Calculated properties

| crystal | space group | system | theory | remark | result |
|---|---|---|---|---|---|
| wurtzite AlN | P63mc | Sc on Al's site next to a vacancy of Al, net spin 2 μB at charge -1 and 1 μB at charge -2 | HISS | this method missed its lab check | transition level above valence band (-1/-2) 2.90 eV; transition level below conduction band (-1/-2) 3.72 eV |
| clean (-111)-oriented monoclinic ZrO2 surface | - | Br atom (in Br3Si; bonded to Si; one of 2 alike) of reacted SiBr4 (split into Br3Si (on O and Zr) and Br (on Zr)), coverage 0.75 per nm² | r2SCAN+rVV10 | other products may be lower | bond length Br-Si 2.18 Å; height above the adsorbate-free surface's top heavy atom 3.0 Å |
| C_O with added H near the a-Al2O3/a-InGaZnO4 interface | - | 2.8 Å into the amorphous InGaZnO4 from interface 1 | HSE06 hybrid DFT | one site in one model; shallow levels aren't counted; the passivant doesn't stay bonded at the defect; includes a wider rearrangement of the stack; its depth differs with its charge | stable charge across the gap of amorphous InGaZnO4 7 e |
| Cp adsorbed on Ir(111) precovered with 3.9 N per nm² | - | 1.03 nm² cell | r2SCAN+rVV10//rev-vdW-DF2 | the same calculation in rev-vdW-DF2 missed its lab check on clean surfaces | formation energy (against CH4(g) and H2(g)) 4.50 eV; change in adsorption energy from the clean surface (positive if weaker) 0.45 eV |
| amorphous SnO2 | - | one Ar atom | r2SCAN+rVV10 | not checked against measurements; a learned potential made the glass | solution energy at the lowest site (from the free gas, negative if bound, median over 5 cells) 1.86 eV; solution energy at the lowest site with zero-point energy (from the free gas, negative if bound, median over 5 cells) 1.89 eV |
| the aqueous cleavage of the Ge-O bond of GeH(SiH3)2-OH (a cluster model of SiGe) by HF with H3O⁺ | - | 3 further explicit waters, etchant at 1 mol/L, its parts already together, associative path | ωB97M-V/SMD//B3LYP-D4 | this method missed its lab check; rough, as its top isn't a saddle | Gibbs energy barrier at 25 °C (largest rise from the reactants or any minimum reached first) 11.1 kJ/mol; log10 of the Eyring rate per bond in s⁻¹ (25 °C, 1 mol/L of preassociated etchant) 10.8 |
| RhCl(CO)2(ads) → Rh(CO)2(ads) + Cl(ads) on Si-terminated RhSi(011), MnP structure with axes b < a < c, at an I precoverage of 7.6 nm⁻² | - | 1.58 nm² cell | RPBE//rev-vdW-DF2 | the saddle is mainly another motion than the bond's breaking; it binds differently on the clean surface | energy of the transition state less that on the clean surface, both relative to the gas 3.11 eV |
| amorphous InGaZnO_x (In/Ga/Zn molar ratio 4/1/1) | - | O atom (bonded to 3 In and 1 Ga; 3.34 Å from the defect) at interstitial H (charge -1; as a hydroxyl; nearest metals In at 2.6 Å, In at 2.7 Å, In at 2.7 Å, In at 3.0 Å and In at 3.1 Å) | LAK on r2SCAN geometries | such values missed their lab check; a learned potential made the glass; it may ionize in a larger cell; metals trap two of the electrons, and in HSE06 such forms are almost never as stable as charge +1 | quadrupole coupling C_Q of ¹⁷O 2.39 MHz |
| polar orthorhombic Hf0.5Zr0.5O2 whose cation sites are 12.5% La and 6.25% Ti, with 3.12% of the O sites vacant to compensate | - | stress-free, one quasi-random Hf13Zr13La4Ti2O62 cell | DFT-LDA | the polar phase is strongly distorted | mean static permittivity (at fixed strain) 26.3; static permittivity along the long axis a (at fixed strain) 22.4; static permittivity along b (at fixed strain) 26.2; static permittivity along the polar axis c (at fixed strain) 30.1 |
| Si-Si bond breaking in Si(OH)F-Si by HF2⁻/NH4⁺ in water, edge site, ten-atom Si cage with H termination, (100)-face cluster model | - | 3 further explicit waters, etchant at 1 mol/L, its parts already together, associative path | ωB97M-V/SMD//B3LYP-D4 | this method missed its lab check | Gibbs energy barrier at 25 °C (largest rise from the reactants or any minimum reached first) 42.0 kJ/mol; log10 of the Eyring rate per bond in s⁻¹ (25 °C, 1 mol/L of preassociated etchant) 5.4 |
| amorphous In-Ga oxide (In:Ga = 3:1) | - | In atom (bonded to 6 O; 3.46 Å from the defect) at interstitial H (charge -1; as H on metal; nearest metals In at 1.7 Å, In at 2.0 Å, In at 3.0 Å, In at 3.3 Å and In at 3.4 Å) | HSE06 on r2SCAN geometries | such values missed their lab check, which had only other elements; a learned potential made the glass; usually not the lowest form at this charge | quadrupole coupling C_Q of ¹¹⁵In 238 MHz |
| gaseous n-C3F7 | - | name: heptafluoropropyl radical | G0W0@ωB97X-D3(BJ)//ωB97X-D3(BJ) | not checked against measurements | binding energy of occupied level 19 (counted from the highest, with levels of like energy grouped) 39.2 eV; binding energy of occupied level 21 (counted from the highest, with levels of like energy grouped) 40.8 eV |
| clean Mo(110) surface | - | surface Mo atom (bonded to 10 Mo, and to C of the adsorbate; level with the adsorbate-free surface's top heavy atom; one of 2 alike) beside intact adsorbed SiPh(OMe)3, coverage 0.65 per nm² | r2SCAN+rVV10 | - | shortest bond length Mo-Mo 2.65 Å; longest bond length Mo-Mo 3.16 Å; bond length Mo-C (to the adsorbate) 2.50 Å |
| cobalt monosilicide | P213 | B bound to the Co vacancy, B next to 3 Co and 4 Si, including the vacancy's formation, B taken from α-rhombohedral B, removed Co referred to the pure element | RPBE on rescaled r2SCAN geometries | not checked against measurements | solution energy (without zero-point energy) 3.61 eV |
| α-cristobalite SiO2(101) surface with 4.9 single silanol groups/nm² | - | reaction Ge-O-H* + SiCl4 → Ge-O-SiCl3* + HCl (next cycle's ligand exchange; following O-H* + GeCl4 → O-GeCl3* + HCl and then O-GeCl3* + H2O → O-GeCl2(OH)* + HCl and then O-GeCl2(OH)* + H2O → O-GeCl(OH)2* + HCl and then O-GeCl(OH)2* + H2O → O-Ge(OH)3* + HCl; the grafted Ge is bonded to one O of the surface), 1.63 nm² cell | HSE06-D3(BJ)//r2SCAN+rVV10 with a CCSD(T) cluster correction | r2SCAN+rVV10 missed its lab check on barriers; a lower path may exist | activation barrier (from the adsorbed state) 0.93 eV; transition-state energy (relative to the separated reactants) 0.45 eV; reverse barrier (from the adsorbed products) 1.30 eV; overall barrier (largest rise from any state to a later one, desorption included) 0.93 eV |
| MFM capacitor at 0 V (ferroelectric: tetragonal P4mm PbTiO3 (001), both electrodes: Au (001)) | - | 16 cation planes thick, ending in TiO2 below and PbO above, fcc Au strained to fit the film, abrupt single-domain model, polarized toward the top interface | RPBE on r2SCAN+rVV10 geometries | not checked against measurements; the electrode is strained by up to 5.7%; a band edge may be pinned at the Fermi level | out-of-plane electric field in the film (negative if it opposes the polarization) -2.5 MV/cm |